formula; functional; remark; result
Sc2Se3(001) (Fddd) on top of LaAlO3(10-14) (R-3c); r2SCAN+rVV10; -; "W_sep 1.42 J/m²; minimum atom–atom distance between film and substrate 1.92 Å; interface dipole potential step ΔV 0.13 eV"
Ge0.9Al0.1O1.95 on a GaN substrate; r2SCAN with hybrid band edges; a learned potential made the glass; band offset VBM(GaN) − VBM(Ge0.9Al0.1O1.95) 2.392 eV
I-42m Ag2ZnSnS4(001) on F-43m SiGe(110); r2SCAN+rVV10; -; "W_sep 0.57 J/m²; minimum atom–atom distance between film and substrate 2.49 Å; interface dipole potential step ΔV 0.17 eV"
Al0.625Ga0.375As0.25P0.75/GaP heterojunction on GaP(110); HSE06 + SOC; -; "band offset CBM(GaP) − CBM(Al0.625Ga0.375As0.25P0.75) 0.406 eV; band offset VBM(Al0.625Ga0.375As0.25P0.75) − VBM(GaP) -0.113 eV; calculated band gap of Al0.625Ga0.375As0.25P0.75 1.925 eV; calculated band gap of GaP 2.218 eV"